* ZnCl2 in R-3m, 2D sheet, thickness of 2 layers: rev-vdW-DF2 ionization energy 7.95 eV
* BiTeI in P3m1, 2D sheet, thickness of 2 layers: LDA (remark: doubtful) ionization energy 5.22 eV
* Mg2PCl in P3m1, (11-20) surface, 7.9 Å film: PBE ionization energy 4.99 eV
* InAl2P3 in P3m1, (11-20) slab, 6.0 Å thick: HSEsol ionization energy 6.05 eV
* GaBP2 in R3m, (11-20) surface, 7.1 Å film: PBEsol ionization energy 5.39 eV
* 1T-SnSe2 in P-3m1, sheet, 2 layers: PBE+D3(BJ) ionization energy 5.93 eV
* Sc3InN4 in P4/mmm, (110) surface, 4.6 Å film: r2SCAN+D3(BJ)-ATM ionization energy 3.91 eV
* rock-salt ScN in Fm-3m, (001) surface, 6.8 Å film: HSE06+D3(BJ) ionization energy 4.04 eV